Computed values

crystal, space group, case, method, remark, result
BNi₆Sn₂, Fm-3m, -, DFT (LDA), -, calculated band gap 0.00 eV
Ba₂O₃Sr, Immm, "under uniaxial strain of +3% in the [010] direction, other dimensions fixed", DFT-r2SCAN, -, "energy relative to the unstrained cell 7.032 meV/atom; uniaxial stress, positive in tension 3.541 GPa"
Ca₂O₃Sr, Immm, -, AFQMC, -, cohesive energy 5.182 eV/atom
AgAuInMg, F-43m, -, MACE-MPA-0 (machine-learned potential), -, shear modulus (Hill average) 12.39 GPa; Young's modulus (Hill average) 35.08 GPa; elastic constant C11 72.65 GPa; elastic constant C12 68.40 GPa; elastic constant C44 31.82 GPa; Poisson's ratio (Hill average) 0.416
CdPRb, P-6m2, -, DFT-r2SCAN, -, hole mass (harmonic mean over directions) 0.210 m_e
Br₅GaLi₄, I4/m, -, r²SCAN0, -, volume 23.0 Å³ per atom
AgCuZr, P4/nmm, -, MACE-MPA-0 (machine-learned potential), doubtful: it relaxed to a cell whose proportions differ from the given one's by over 8%, bulk modulus 91 GPa
Ag₃CuSe₆Si₂, P1, at a pressure of 0.5 GPa, DFT-HSE06, -, volume 23.8 Å³ per atom
GeInY₂, Amm2, in the unit cell of La₂InGe, DFT-r2SCAN, -, mean distance to the nearest neighbour 3.078 Å; mean distance from the Y site to its 7 nearest neighbours 3.335 Å
ordered K₀.₅Rb₀.₅BiS₂, C2, -, DFT-HSE06, -, calculated band gap 2.43 eV
AsAuCs₂, Cmcm, at a pressure of 2 GPa, MACE-MPA-0 (machine-learned potential), -, volume 34.5 Å³ per atom
Br₃ClLi₂Zn, Cm, -, DFT-r2SCAN, doubtful, hole mass (harmonic mean over directions) 1.743 m_e
Ca₃InN, Pm-3m, -, rev-vdW-DF2, -, lowest optical phonon at the zone centre (negative if imaginary) 109.0 cm⁻¹
As₅Ga₅InSb, P3m1, -, DFT-PBEsol, -, shear modulus (Hill average) 34.38 GPa; Young's modulus (Hill average) 87.03 GPa; elastic constant C11 109.6 GPa; elastic constant C12 42.41 GPa; elastic constant C13 29.40 GPa; elastic constant C33 135.7 GPa
F₆GaIn₂Na, R-3m, -, DFT-HSE06, -, formation energy -2.38 eV per atom
B₂Mn₃Pd, Fmm2, -, DFT-r2SCAN, -, lowest optical phonon at the zone centre (negative if imaginary) -190.2 cm⁻¹